Calculated properties

elementary step CH2CCHCCH2* + * → CH2CCHCCH* + H* on RuAl(100) with Al termination by RPBE//rev-vdW-DF2 → activation barrier relative to the adsorbed reactant 1.40 eV
the reaction SiClI2* → SiClI* + I* on Si-terminated tetragonal MoSi2(112) by RPBE//rev-vdW-DF2 → activation barrier relative to the adsorbed reactant 0.04 eV
elementary step CCN* + * → C2* + N* on Ru(10-15) by rev-vdW-DF2 (remark: this method missed its lab check) → activation barrier relative to the adsorbed reactant 1.45 eV
the reaction Al(iPr-amd)* → Al* + iPr-amd* on Al/Co-terminated CoAl(110), iPr-amd: N,N'-diisopropylacetamidinate by r²SCAN+rVV10//rev-vdW-DF2 (remark: the same calculation in rev-vdW-DF2 missed its lab check; the program warned about an electronic state; DFT didn't follow the whole path; the slab's lower magnetic state isn't used) → activation barrier relative to the adsorbed reactant 2.15 eV
elementary step CH3CCHCCH2* → CH3CCHCCH* + H* at the Ni/Si-terminated (111) surface of NiSi by r²SCAN+rVV10//rev-vdW-DF2 (remark: the same calculation in rev-vdW-DF2 missed its lab check) → activation barrier relative to the adsorbed reactant 1.03 eV
decomposition of adsorbed acetylacetonate to CH3C(O)CHC(CH2)O* and H* over Rh(111), acac: acetylacetonate by optB88-vdW//rev-vdW-DF2 (remark: the same calculation in rev-vdW-DF2 missed its lab check) → activation barrier relative to the adsorbed reactant 0.46 eV
reaction CH2C(CH2)CCH* → CH2C(CH)CCH* + H* on Ru/Si-terminated CsCl-type RuSi(110) by rev-vdW-DF2 (remark: this method missed its lab check) → activation barrier relative to the adsorbed reactant 0.78 eV
elementary step N2H4* → NH2NH* + H* on CH2CHCH2-covered Mo(110) with 2.7 preadsorbed CH2CHCH2 per nm², periodic surface cell of 1.12 square nanometres by RPBE//rev-vdW-DF2 → activation barrier relative to the adsorbed reactant 0.59 eV, E_a,rev (from separately adsorbed products) 1.86 eV, transition-state destabilization relative to the clean surface, both energies referenced to the gas (positive = less stable) 0.62 eV
the reaction Si(CH3)(CHCH2)* → SiCHCH2* + CH3* on Cu(111) by rev-vdW-DF2 (remark: this method missed its lab check) → activation barrier relative to the adsorbed reactant 1.22 eV
SiH2CH3* → CH3* + SiH2* on the Si-terminated C49-TiSi2(021) surface (a < c < b) by r²SCAN+rVV10//rev-vdW-DF2 (remark: the same calculation in rev-vdW-DF2 missed its lab check) → activation barrier relative to the adsorbed reactant 1.48 eV
elementary step CH2CH* + * → C2H2* + H* on Ni(111) by RPBE//rev-vdW-DF2 → activation barrier relative to the adsorbed reactant 0.35 eV
Ti(NH3)Br2* → Ti(HBr)(NH2)Br* on N/Ti-terminated TiN(100) by rev-vdW-DF2 (remark: this method missed its lab check) → activation barrier relative to the adsorbed reactant 1.68 eV
dissociation of adsorbed C2H6 into 2 adsorbed CH3 on the Al/Rh-terminated RhAl(110) surface by r²SCAN+rVV10//rev-vdW-DF2 (remark: the same calculation in rev-vdW-DF2 missed its lab check) → activation barrier relative to the adsorbed reactant 2.46 eV, saddle-point energy with respect to the gaseous reactant 2.15 eV
reaction Al(CH3CH(CH2)CH3)2(N(CH3)2)* → Al(CH3CH(CH2)CH3)2* + N(CH3)2* on Al-terminated Al3Ti(110) by RPBE//rev-vdW-DF2 → activation barrier relative to the adsorbed reactant 0.73 eV, saddle-point energy with respect to the gaseous reactant 0.51 eV
the reaction SiO* → O* + Si* on Si-terminated TaSi2(10-12) by rev-vdW-DF2 (remark: this method missed its lab check) → activation barrier relative to the adsorbed reactant 0.41 eV, saddle-point energy with respect to the gaseous reactant -2.27 eV
CHNH* → HCN* + H* on the Si-terminated tetragonal WSi2(112) surface by optB88-vdW//rev-vdW-DF2 (remark: the same calculation in rev-vdW-DF2 missed its lab check) → activation barrier relative to the adsorbed reactant 1.01 eV
splitting of Ta(CH3)Br4* into TaBr4* and CH3* on the Al3Ta(110) surface with aluminum as the outermost layer by optB88-vdW//rev-vdW-DF2 (remark: the same calculation in rev-vdW-DF2 missed its lab check) → activation barrier relative to the adsorbed reactant 0.29 eV
CH3CH2CH3(ads) → CH3CH2CH2(ads) + H(ads) on HfSi(210) (Si termination, b < c < a setting) by rev-vdW-DF2 (remark: this method missed its lab check) → activation barrier relative to the adsorbed reactant 1.06 eV, saddle-point energy with respect to the gaseous reactant 0.57 eV
reaction cyclo[CH(SiCl3)CHCHCHCH]* → (Cp)* + SiCl3* on Si-terminated NiSi2(111) by rev-vdW-DF2 (remark: this method missed its lab check) → activation barrier relative to the adsorbed reactant 1.43 eV, saddle-point energy with respect to the gaseous reactant -0.06 eV
reaction (EtCp)* → cyclo[C(CHCH3)CHCHCHCH]* + H* on Ni-terminated δ-Ni2Si(100) (axes b < a < c) by r²SCAN+rVV10//rev-vdW-DF2 (remark: the same calculation in rev-vdW-DF2 missed its lab check) → activation barrier relative to the adsorbed reactant 0.54 eV
reaction Al(N(CH3)2)(Cp)* → Al(N(CH3)2)* + (Cp)* on Al-terminated γ-TiAl(110) by rev-vdW-DF2 (remark: this method missed its lab check) → activation barrier relative to the adsorbed reactant 0.84 eV
elementary step CH2CHC* + * → CHCHC* + H* on Ir(111) by optB88-vdW//rev-vdW-DF2 (remark: the same calculation in rev-vdW-DF2 missed its lab check) → activation barrier relative to the adsorbed reactant 0.81 eV
splitting of SiCl3OH* into SiCl3* and OH* on the Mo5Si3(110) surface with silicon as the outermost layer by r²SCAN+rVV10//rev-vdW-DF2 (remark: the same calculation in rev-vdW-DF2 missed its lab check; the saddle is mainly another motion than the bond's breaking) → activation barrier relative to the adsorbed reactant 0.71 eV, saddle-point energy with respect to the gaseous reactant 0.20 eV
dissociation of adsorbed AlI4 into AlI3* and I* on Al-terminated θ-CuAl2(001) by RPBE//rev-vdW-DF2 (remark: an adsorbate has partly split) → activation barrier relative to the adsorbed reactant 0.08 eV